| Compound | Case | Theory | Remark | Result |
|---|---|---|---|---|
| short-circuited Ru(0001)/Hf$_{0.5}$Zr$_{0.5}$O$_{2}$(111)/Ru(0001) capacitor with a polar Pca2_1 film | 6 cation planes thick, ordered alloy, hcp Ru strained to fit the film, abrupt single-domain model, polarization counted from cubic fluorite, polarized from bottom to top, with one added O atom just above cation plane 4 from the bottom (by its place in the cubic fluorite), one per 45 Å², neutral cell | PBEsol with a finer k-mesh on r2SCAN+rVV10 geometries | not checked against measurements; the added atom left the layer that it was put in | formation energy of the added O (relative to O2 at 0 K, uncorrected) -3.03 eV |
| short-circuited Mo(110)/Hf$_{0.5}$Zr$_{0.5}$O$_{2}$(001)/Mo(110) capacitor with a polar Pca2_1 film | 8 cation planes, ordered alloy, bcc Mo strained to fit, abrupt single-domain slab, polarization taken from cubic fluorite, bottom to top, O interstitial sitting between cation planes 1 and 2 from the bottom, one per 79 Å², neutral cell | r2SCAN+rVV10 | not checked against measurements; the defect may be spread over several sites | formation energy of the added O (relative to O2 at 0 K, uncorrected) -2.31 eV; number of electrons that the defect gives the bottom electrode's own atoms (Bader) -0.52; number of electrons that the defect gives the top electrode's own atoms (Bader) -0.09; Bader charge of the added O -1.26 e |